Computed values

Crystal & Symmetry & System & Functional & Temperature coefficient of the phonon-limited resistivity at 300 K (r2SCAN, with any spin-orbit correction) [% per K] \\
\hline
Ta4NbGe3 & I4/mcm & spin-orbit: if heavy & Ziman's formula (on r²SCAN's electron-phonon coupling, with PBEsol's spin-orbit correction) & 0.358 \\
ordered Hf0.5Zr0.5 & #187 & - & Ziman's formula (on r²SCAN's electron-phonon coupling, with PBEsol's spin-orbit correction) & 0.349 \\
Th2Cu2Sn intermetallic & #127 & spin-orbit: if heavy & Ziman's formula (on r²SCAN's electron-phonon coupling, with PBEsol's spin-orbit correction) & 0.343 \\
VW7 intermetallic & #123 & - & Ziman's formula (on r²SCAN's electron-phonon coupling, with PBEsol's spin-orbit correction) & 0.379 \\
CuSbSe & Pmn21 & - & Ziman's formula (on r²SCAN's electron-phonon coupling, with PBEsol's spin-orbit correction) & 0.343 \\
scandium platinum silicide ScPt2Si & #63 & - & Ziman's formula (on r²SCAN's electron-phonon coupling, with PBEsol's spin-orbit correction) & 0.358 \\
hafnium carbide Hf6C & #162 & - & Ziman's formula (on r²SCAN's electron-phonon coupling, with PBEsol's spin-orbit correction) & 0.361 \\
Ta3Zn intermetallic & #225 & - & Ziman's formula (on r²SCAN's electron-phonon coupling, with PBEsol's spin-orbit correction) & 0.351 \\
hafnium cobalt antimonide Hf6CoSb2 & #189 & - & Ziman's formula (on r²SCAN's electron-phonon coupling, with PBEsol's spin-orbit correction) & 0.349 \\
AcPd2Bi2 intermetallic & #11 & - & Ziman's formula (on r²SCAN's electron-phonon coupling, with PBEsol's spin-orbit correction) & 0.339 \\
Pt3TlAs & P4mm & - & Ziman's formula (on r²SCAN's electron-phonon coupling, with PBEsol's spin-orbit correction) & 0.346 \\
platinum sulfide PtS & #166 & spin-orbit: if heavy & Ziman's formula (on r²SCAN's electron-phonon coupling, with PBEsol's spin-orbit correction) & 0.372 \\